Simulation summary

| crystal | space group | case | method | remark | result |
|---|---|---|---|---|---|
| monoclinic hafnia | - | Fe interstitial, net magnetization 4 μB (q = +2), 3 μB (q = +1) | DD-r2SCAN | the host also self-traps holes; such values missed their lab check | emission width at 0 K (hole capture at charge +1) 0.52 eV |
| C | Fd-3m | Au on C's site, net spin 3 μB at charge 0 and 2 μB at charge -1 | HISS | such values missed their lab check | emission width at 0 K (hole capture at charge -1) 0.20 eV |
| zircon-type ZrSiO₄ | - | N at the O position, net magnetization 1 μB (q = +2), 0 μB (q = +1), metastable geometry for q = +1 | DD-r2SCAN | one charge is never the lowest (negative U); the same atoms are lower as another defect; such values missed their lab check | emission width at 0 K (electron capture at charge +2) 0.67 eV; emission width at 0 K (hole capture at charge +1) 0.65 eV |
| zinc-blende silicon carbide | - | Mn at the Si position, net magnetization 3 μB (q = 0), 4 μB (q = -1) | DD-r2SCAN | such values missed their lab check | emission width at 0 K (hole capture at charge -1) 0.36 eV |
| silicon (Si) | - | Pt–C defect pair (Pt_Si–C_Si), net magnetization 0 μB (q = 0), 1 μB (q = -1) | DD-r2SCAN | such values missed their lab check | emission width at 0 K (hole capture at charge -1) 0.11 eV |
| tetragonal rutile tin dioxide | - | vanadium at the Sn position, net magnetization 0 μB (q = +1), 1 μB (q = 0) | DD-r2SCAN | such values missed their lab check | emission width at 0 K (electron capture at charge +1) 0.57 eV |
| beta-silicon nitride | - | vacancy–C defect pair (V_N–C_Si), nitrogen site having 3 silicon neighbours, mean distance 1.74 Å, excess of spin-up over spin-down worth 0 μB at charge -1 and 1 μB at charge -2, charge -2 relaxed to a metastable form | HISS | such values missed their lab check | emission width at 0 K (hole capture at charge -2) 0.61 eV |
| zinc-blende GaP | F-43m | Ga on P's site, net spin 3 μB at charge +1 and 2 μB at charge 0 | r2SCAN meta-GGA | the spin is unsure; a lower electronic state was found; such values missed their lab check | emission width at 0 K (electron capture at charge +1) 0.19 eV |
| hexagonal La2O3 | P-3m1 | Ti on La's site, net spin 0 μB at charge -1 and 1 μB at charge -2 | DD-r2SCAN | the spin is unsure; a lower electronic state was found; the host also self-traps holes; such values missed their lab check | emission width at 0 K (hole capture at charge -2) 0.46 eV |
| HfZrO4 | Pc | Si on Hf's site next to a vacancy of O, on the O site with 2 Hf + 1 Zr neighbours at a mean 2.11 Å, net spin 0 μB at charge 0 and 1 μB at charge -1, in a metastable form at charge 0 | HSE06 hybrid DFT | one vibration describes it poorly; the host also self-traps holes; such values missed their lab check | emission width at 0 K (hole capture at charge -1) 0.41 eV |
| IGZO (InGaZnO₄) | P2/m | Zn–N defect pair (Zn_Ga–N_O), cation-ordered model, O sublattice site surrounded by 2 Ga + 2 Zn at 1.99 Å on average, spin moment 2 μB at charge +2 and 1 μB at charge +1, higher-energy local minimum at charge +2 | HISS | one charge is never the lowest (negative U); such values missed their lab check | emission width at 0 K (electron capture at charge +2) 0.51 eV |
| boron nitride (BN) | F4̄3m | Ti at the B position, net magnetization 1 μB (q = 0), 2 μB (q = -1) | HSE06 hybrid DFT | such values missed their lab check | emission width at 0 K (hole capture at charge -1) 0.57 eV |
| wurtzite GaN | P63mc | Ge on Ga's site next to Mn on Ga's site, net spin 3 μB at charge +2 and 4 μB at charge +1 | DD-r2SCAN | the pair isn't bound at some charges; such values missed their lab check | emission width at 0 K (electron capture at charge +2) 0.50 eV |
| wurtzite AlN | P63mc | Ta on Al's site, net spin 0 μB at charge +2 and 1 μB at charge +1 | r2SCAN meta-GGA | such values missed their lab check | emission width at 0 K (electron capture at charge +2) 0.47 eV; emission width at 0 K (hole capture at charge +1) 0.50 eV |
| corundum (aluminum oxide) | - | Ge at the Al position, net magnetization 0 μB (q = +1), 1 μB (q = 0) | HISS | one charge is never the lowest (negative U); such values missed their lab check | emission width at 0 K (hole capture at charge 0) 0.90 eV |
| beta-gallium(III) oxide | - | vacancy–C defect pair (V_O–C_O), 3-fold Ga-coordinated O site (mean distance 1.91 Å) and 4-fold Ga-coordinated O site (mean distance 2.01 Å), total magnetic moment 1 μB for q = +1 and 0 μB for q = 0, metastable configuration for q = +1 | HISS | one charge is never the lowest (negative U); the host also self-traps holes; such values missed their lab check | emission width at 0 K (hole capture at charge 0) 0.53 eV |
| rutile titanium dioxide | - | Pt at the Ti position, net magnetization 1 μB (q = -1), 0 μB (q = -2) | DD-r2SCAN | the spin is unsure; depends on the cell's size; the host also self-traps holes; such values missed their lab check | emission width at 0 K (hole capture at charge -2) 0.42 eV |
| wurtzite ZnO | P63mc | F on O's site next to a vacancy of Zn, net spin 1 μB at charge 0 and 0 μB at charge -1 | r2SCAN meta-GGA | such values missed their lab check | emission width at 0 K (electron capture at charge 0) 0.31 eV |
| cubic yttria | - | Y vacancy, Y site type: 6 × O at mean 2.28 Å, spin polarization 1 μB at q = 0 and 0 μB at q = -1 | HSE06 hybrid DFT | one charge is never the lowest (negative U); such values missed their lab check | emission width at 0 K (electron capture at charge 0) 0.61 eV |
| zinc-blende SiGe | - | O–vacancy defect pair (Oᵢ–V_Si), ordered compound, not a random alloy, M_tot(q = 0) = 0 μB, M_tot(q = -1) = 1 μB | HSE06 hybrid DFT | the same atoms are lower as another defect; such values missed their lab check | emission width at 0 K (electron capture at charge 0) 0.10 eV; emission width at 0 K (hole capture at charge -1) 0.09 eV |
| gallium arsenide (GaAs) | - | vacancy–Zn defect pair (V_As–Zn_Ga), net magnetization 0 μB (q = 0), 1 μB (q = -1), metastable geometry for q = 0 | r2SCAN meta-GGA | one charge is never the lowest (negative U); such values missed their lab check | emission width at 0 K (hole capture at charge -1) 0.12 eV |
| alpha-quartz silica | P3₂21 | Cu–C defect pair (Cuᵢ–C_O), net magnetization 1 μB (q = -2), 0 μB (q = -3), metastable geometry for q = -2 | r2SCAN meta-GGA | one charge is never the lowest (negative U); an unsure charge correction; such values missed their lab check | emission width at 0 K (hole capture at charge -3) 0.54 eV |
| zircon-type hafnium silicate | - | Sb at the Hf position, net magnetization 1 μB (q = 0), 0 μB (q = -1) | r2SCAN meta-GGA | one charge is never the lowest (negative U); such values missed their lab check | emission width at 0 K (electron capture at charge 0) 0.64 eV; emission width at 0 K (hole capture at charge -1) 0.57 eV |
| bixbyite indium(III) oxide | - | Ir at the In position, In site type: 6 × O at mean 2.18 Å, spin polarization 2 μB at q = +2 and 1 μB at q = +1 | DD-r2SCAN | such values missed their lab check | emission width at 0 K (electron capture at charge +2) 0.49 eV |